{"compound": "ZrSi₂O₆", "space_group": "#15", "method": "HSE06", "calculated least direct gap [eV]": 5.92}
{"compound": "SrMg₄In₈", "space_group": "#139", "method": "r2SCAN", "net moment [μB/atom]": 0.0}
{"compound": "stannite CuZn2GaSe4", "space_group": "I-42m", "system": "(102) surface", "method": "r2SCAN", "surface energy [J/m2]": 0.5}
{"compound": "K₂AuGa", "space_group": "#129", "method": "r2SCAN+rVV10", "density [g/cm³]": 4.04, "energy above competing phases [meV/atom]": 55, "cohesive energy [eV/atom]": 2.36, "states at Fermi level [per eV per atom]": 0.37}
{"compound": "Ag₂CdSiTe₄", "space_group": "#121", "system": "no spin", "method": "r2SCAN+rVV10", "energy of formation [eV/atom]": -0.2}
{"compound": "ordered Hf₀.₂₅Zr₀.₇₅Mo₂O₈", "space_group": "#5", "method": "r2SCANh", "calculated band gap with spin-orbit coupling [eV]": 4.19, "density [g/cm³]": 5.05, "energy above competing phases [meV/atom]": 1}
{"compound": "Fe₆Ge₂B", "space_group": "#189", "system": "(112̄0) slab", "method": "r2SCAN", "surface energy [J/m2]": 1.8}
{"compound": "CuInSiS₄", "space_group": "#82", "method": "r2SCAN+rVV10", "energy of formation [eV/atom]": -0.7}
{"compound": "Ca₅Ga₆O₁₄", "space_group": "#36", "method": "r2SCAN", "depth of the self-trapped hole's level [eV]": 2.51, "hole self-trapping energy [eV]": 1.08, "depth of the level of a hole self-trapped on O [eV]": 2.51}
{"compound": "Sc3InS", "space_group": "Pnma", "method": "r2SCAN+rVV10", "energy of formation [eV/atom]": -1.1}
{"compound": "cubic strontium titanate", "space_group": "#221", "method": "G₀W₀@r2SCAN, before the exciton", "calculated band gap by G0W0, before the exciton [eV]": 3.67}
{"compound": "Ca7FePt24O48", "space_group": "Cmmm", "method": "r2SCAN", "volume [Å³/atom]": 12}
{"compound": "Al4SiC4", "space_group": "P63mc", "method": "r2SCAN, averaged at 300 K, over all directions", "mean hole mass [mₑ]": 2.45}
{"compound": "MnPt₅", "space_group": "#65", "method": "r2SCAN", "elongation of the equilibrium shape": 1.01, "flatness of the equilibrium shape": 1.07, "mean surface energy of the equilibrium shape [J/m²]": 1.819, "formation energy of a 5 nm particle [eV per atom]": -0.134, "sphericity of the equilibrium shape": 0.92}
{"compound": "NaCa₃RuO₆", "space_group": "#167", "method": "r2SCAN", "shear modulus [GPa]": 63, "Young's modulus [GPa]": 159}
{"compound": "RhAsSe", "space_group": "#198", "method": "r2SCAN", "energy of formation [eV/atom]": -0.7}
{"compound": "zincblende gallium arsenide", "system": "(110) slab", "method": "r2SCAN", "ionization energy [eV]": 5.2, "expt.": "ionisation energy = 5.5 eV (zinc blende, single crystal, (110) face, cleaved in UHV)"}
{"compound": "CoAuSn₂", "space_group": "#164", "system": "(011̄2) slab, no spin", "method": "RPBE", "work function [eV]": 4.3}
{"compound": "Ba₄O₃", "space_group": "#221", "system": "(310) slab", "method": "r2SCAN", "surface energy [J/m2]": 0.4}
{"compound": "ZnGaSbTe", "space_group": "R3m", "method": "r2SCAN+rVV10", "energy of formation [eV/atom]": -0.3}
{"compound": "ordered CdTe₀.₂Se₀.₈", "space_group": "#156", "system": "Siᵢ", "method": "the study of a defect (r2SCAN+rVV10, against HSE06's band edges)", "defect's formation energy in mid-gap, under the growth that favours it [eV]": 2.79, "interstitial's formation energy in mid-gap, from its element [eV]": 2.79}
{"compound": "ThRu₂Ge₂", "space_group": "#139", "system": "(103) slab", "method": "r2SCAN", "work function [eV]": 4.1}
{"compound": "Ti₅VC₅", "space_group": "#12", "method": "PBEsol", "density [g/cm³]": 5.04, "energy above competing phases [meV/atom]": 66, "states at Fermi level [per eV per atom]": 0.38}
{"compound": "Sr3Sn4Sb", "space_group": "I4/mcm", "method": "r2SCAN+rVV10", "energy of formation [eV/atom]": -0.8}
{"compound": "Na8ZrO6", "space_group": "R-3", "method": "r2SCAN", "volume [Å³/atom]": 13}
{"compound": "Ir2S7", "space_group": "P21/m", "method": "G0W0 with spin-orbit coupling", "calculated band gap [eV]": 1.8}
{"compound": "MgHg4Te5", "space_group": "Cmc21", "system": "(100) surface", "method": "r2SCAN+rVV10", "ionization energy [eV]": 5.4}
{"compound": "Gd₇InNb₈O₃₂", "space_group": "#5", "method": "r2SCAN", "calculated band gap [eV]": 3.9}
{"compound": "Cu₂BeSiTe₄", "space_group": "#82", "method": "r2SCAN+rVV10", "density [g/cm³]": 5.66, "energy above competing phases [meV/atom]": 7, "cohesive energy [eV/atom]": 3.55}
{"compound": "BaY₄Si₅O₁₇", "space_group": "#11", "method": "r2SCAN", "energy of formation [eV/atom]": -3.5}
{"compound": "Ca₃MgTe₄", "space_group": "#166", "method": "r2SCAN", "net moment [μB/atom]": 0.0}
{"compound": "Fe₁₅RuPt₄₀", "space_group": "#1", "system": "(010) slab", "method": "r2SCAN", "surface energy [J/m2]": 2.0}